Crystal; Symmetry; Method; Remark; Formation energy referenced to the C2/m phases of Cd2TaN3 and Zn2TaN3 [meV/atom]
ordered Zn0.5Cd1.5TaN3; C2/m, monoclinic; PET-OMAD-S (machine-learned potential); doubtful: the cell and its end members may not have kept one structure; 8.132